formula; system; functional; remark; result
Si-Si bond oxidation step in aqueous H2O2 for Si(OH)2-Si on a (100)-like edge of a ten-atom cage cluster cut from bulk Si and terminated with H; 3 extra explicit H2O, [etchant] = 1 M, multistep oxidation pathway; ωB97M-V/C-PCM//B3LYP-D4; this method missed its lab check; "Gibbs free energy of the reactant complex relative to the separated reactants at 25 °C 18.7 kJ/mol; Gibbs free energy change for forming the intermediate adduct from the separated reactants at 25 °C 79.0 kJ/mol; relative Gibbs energy of TS2 at 25 °C (forming Si–O, breaking Si–Si and O–O, 2 H transfers, separated reactants = 0) 85.3 kJ/mol; relative free energy of the product complex (PC) at 25 °C, with the sum of the isolated reactants set to zero -504.2 kJ/mol"
gaseous PFCl2; name: dichlorofluorophosphine; r²SCAN-D4//ωB97X-D3(BJ); not checked against measurements; "IE_ad 9.88 eV; adiabatic electron affinity 1.28 eV; anion VDE 3.48 eV"
hcp Ru (10-11)[1-210] symmetrical tilt grain boundary containing C; interstitial impurity, 2.53 impurity atoms per nm²; LAK + Landauer transport; "the same calculation in r2SCAN missed its lab check on pure metals' clean boundaries; may not be converged"; "solute-induced increase in specific grain boundary resistance 0.175 fΩ m²; resistance-area product 0.463 fΩ m²; mean electron reflectivity 43.0 %; Landauer conductance per unit area 0.9289 ×10¹⁵ S/m²"
the gas-phase protolysis BCl3 + CH3CH(CH3)OH → BCl2OCH(CH3)2 + HCl; -; transition-state theory with Eckart tunneling on PW6B95-D3(BJ)//ωB97X-D3(BJ); the same calculation in ωB97M-V missed its lab check on rates; "log₁₀ of the rate coefficient in cm³ molecule⁻¹ s⁻¹ at 100 °C in the high-pressure limit -17.5; log₁₀ of the rate coefficient in cm³ molecule⁻¹ s⁻¹ at 200 °C in the high-pressure limit -17.0; log₁₀ of the rate coefficient in cm³ molecule⁻¹ s⁻¹ at 300 °C in the high-pressure limit -16.6; log₁₀ of the rate coefficient in cm³ molecule⁻¹ s⁻¹ at 400 °C in the high-pressure limit -16.3"
perovskite-phase SrTiO3 with Ba occupying 3 of the Sr sites in 4 formula units; lowest arrangement found, (111) film at -2% biaxial strain, space group Pm; PBEsol; "not checked against measurements; for one orientation of the dopants"; theoretical energy gap 2.0 eV
amorphous Si3N4 with 4.3 NH2 and 4.3 NH per nm²; "reaction N-H* + HfCl4 → N-HfCl3* + HCl at a full inhibitor layer of benzotriazole (bound by benzotriazole + NH2* → C6H4N3* + NH3; 3.4 per nm²), less one molecule per cell,, 1.16 nm² cell"; HSE06-D3(BJ)//r²SCAN+rVV10; "not checked against measurements; its edge-sharing tetrahedra may be unusually reactive; one patch of a glass that a learned potential made; the slab has a lower form"; reaction energy from the separated reactants to the separated products 0.09 eV
pristine TiN(100); "MoF6 adsorbed on a full inhibitor layer of ethanol (bound by EtOH → C2H5O* + ½ H2; 6.7 per nm²), less one molecule per cell,, surface cell area 1.78 nm²"; transition-state theory on r²SCAN+rVV10; "not checked against measurements; with estimated vibrations"; "Arrhenius activation energy of molecular desorption at 400 °C 4.49 eV; log10(A_des / s⁻¹) for molecular desorption at 400 °C 17.8; log10 of the molecular desorption rate constant in s⁻¹ at 250 °C -25.5; log10 of the molecular desorption rate constant in s⁻¹ at 400 °C -15.9; log10 of the molecular desorption rate constant in s⁻¹ at 550 °C -9.7"
the gas-phase reaction WCl5 + Si(OOH)(OSiH3)3 → W(OOSi(OSiH3)3)Cl4 + HCl; "second reactant: a molecular model of a hydroperoxide; surface modeled: silica"; ωB97X-D3(BJ); -; "distance between the newly bonded H and Cl atoms in the second product 1.28 Å; Mayer bond order of the new H-Cl bond in the second product 0.99"